DFT results

wolframite-type scandium tantalate, uniaxial [010] strain of -1.2% by M06-HF → calculated lowest direct band-gap energy E_dir 12.85 eV
Zn3S2Se (R3m) by rev-vdW-DF2 (remark: doubtful: it includes the strain energy of another functional's geometry) → enthalpy of formation -0.83 eV atom⁻¹
Pt3Co2 (Cmmm) by PET-OMat-S (machine-learned potential) (remark: without LO-TO splitting) → ω_max(Γ) 270 cm^-1
B2 lead selenide by DFT-HSE06 → average Fermi velocity 5.137 10⁵ m/s
C5H9NO3S (P1) by HSE06+D3 (remark: doubtful) → directionally averaged hole effective mass (harmonic mean) 3.113 m_0
PtPdGe2Si2 (R-3m) by DFT-HSE06 → calculated band gap 0.00 eV
FeSn2 (iron distannide) (I4/mcm), +1.5% shear, axes [100] and [001] by PBEsol+DMFT → calculated band gap 0.00 eV
Cu4NiCd (P4/mmm), fixed Pt4NiCd cell by DFT-PBEsol → average nearest-neighbor distance 2.594 Å, ⟨dNN⟩ (Cu site, 12-fold coordination) 2.738 Å